Q: What does r²SCAN+U give for Ba₃Fe₃NbSi₂O₁₄ (No. 150)?
A: The mean phonon frequency ⟨ω⟩ for Ba atoms is 101 cm^-1, the mean phonon frequency ⟨ω⟩ for Fe atoms is 267 cm^-1, the mean phonon frequency ⟨ω⟩ for Nb atoms is 228 cm^-1, the mean phonon frequency ⟨ω⟩ for Si atoms is 576 cm^-1 and the mean phonon frequency ⟨ω⟩ for O atoms is 437 cm^-1.

Task: estimate the DFT-r2SCAN result for Sc₂Al (No. 194).
Answer: mean phonon frequency ⟨ω⟩ for Sc atoms 172 cm^-1 and mean phonon frequency ⟨ω⟩ for Al atoms 230 cm^-1